| Formula | Space group | Case | Functional | Result |
|---|---|---|---|---|
| CrAg2S2F | P-3m1, trigonal | parallel (FM) spin order | DFT (PBEsol) | total magnetic moment per atom 0.50 Bohr magnetons per atom |
| InIr2Sc | Fm-3m, cubic | - | optB88-vdW | volume 16.8 A^3/atom |
| W3Ag2Ni | P4/mmm | - | hybrid DFT (HSE06) | lowest ω_opt(Γ) (< 0 if imaginary) 60.60 cm⁻¹ |
| CaCdCu4O6 | Pmm2 | - | MACE-MPA-0 (machine-learned potential) | bulk modulus K 72 GPa |
| Fe2SrO6 | P63/mcm, hexagonal | cell parameters taken from SrRu2O6 | PBEsol+DMFT | calculated band gap E_g 1.40 eV |
| Sn4Se3SC4N4F4 | Pm, monoclinic | +1.5% (001) biaxial strain, out-of-plane dimension fixed | B3PW91 | calculated band gap E_g 3.73 eV |
| Ga2Ni2LaMg | P-3m1, trigonal | biaxial ε_∥ = +0.8%, (0001) plane | TPSS | calculated band gap E_g 0.00 eV |
| Ca2CoNi3 | C2/m | on the lattice of Ca2CoPt3 | DFT (PBEsol) | average nearest-neighbour interatomic distance 2.715 Å; avg. NN distance at the Ni site (12 neighbors) 2.871 Å |
| RbNiO6I | P312 | on the lattice of KNiO6I | LC-ωPBE | calculated band gap E_g 8.49 eV |
| NiCo3Fe12 | Pm-3m, cubic | - | revTPSS | calculated band gap E_g 0.00 eV |
| Ti3VRu2Si4 | Amm2 | +3% uniaxial strain along [010] | TM | density of electronic states g(E) within roughly 0.2 eV on either side of the Fermi level 0.676 states/eV per atom; spin polarization near the Fermi level 0.04 %; highest spin moment of any atom 0.877 μB |
| CoScC2 | Amm2, orthorhombic | - | PBEsol+SOC | density of electronic states g(E) within roughly 0.2 eV on either side of the Fermi level 0.391 states/eV per atom |
| güggenite (Cu2MgO3) | - | +3% shear, axes [100] and [001] | AM05 | density of electronic states g(E) within roughly 0.4 eV on either side of the Fermi level 0.372 states/eV per atom; strain energy per atom 1.563 meV/atom; shear stress 1.662 GPa |
| SrNiSb2O6 | R3 | - | DFT (PBEsol) | density ρ 5.749 g/cm3; average nearest-neighbour interatomic distance 2.035 Å; unit cell dimension a 5.402 Å; cell parameter along the c axis 16.66 Å; avg. NN distance at the Ni site (6 neighbors) 2.099 Å |
| ordered Ge1.5Si1.5N4 | R3, rhombohedral | uniaxial [0001] strain of +1.5% | GW (G₀W₀@r2SCAN) | calculated direct band gap 5.138 eV |
| BiTl2IrO8 | Cmmm, orthorhombic | - | AM05 | total magnetic moment per atom 0.10 Bohr magnetons per atom |
| GaIn6Sr2 | P-3m1, trigonal | cell parameters taken from Sr2In6Sn | hybrid DFT (HSE06) | calculated band gap E_g 0.00 eV |
| Al2Rh3Mo | P4/mmm, tetragonal | uniaxial [001] strain of -1.5% | DFT (r2SCAN) | strain energy per atom 2.646 meV/atom; uniaxial stress σ (positive in tension) -4.189 GPa |
| CsRb3Gd4S8 | R-3m | on the lattice of CsRb3Gd4Se8 | MACE-MPA-0 (machine-learned potential) | VRH shear modulus G 19.45 GPa; Hill-averaged Young's modulus 46.02 GPa; stiffness matrix element C11 60.27 GPa; stiffness matrix element C12 11.03 GPa; stiffness matrix element C13 6.54 GPa; stiffness matrix element C33 50.27 GPa |
| Nb2TaSi6 | C222, orthorhombic | - | DFT (r2SCAN) | density of electronic states g(E) within roughly 0.4 eV on either side of the Fermi level 0.295 states/eV per atom |
| C3H12InN | R3m, rhombohedral | - | DFT (PBEsol) | electron effective mass m* 1.74 m_e |
| C12H12Br12 | P-1, triclinic | - | DFT (LDA) | volume 15.6 A^3/atom |
| Mg3BN3 | P4/mmm | +1.5% biaxial strain in the (100) plane | GW (G₀W₀@r2SCAN) | calculated direct band gap 1.943 eV |
| ScCa2AsO6 | Fm-3m, cubic | - | DFT (PBEsol) | volume 11.3 A^3/atom |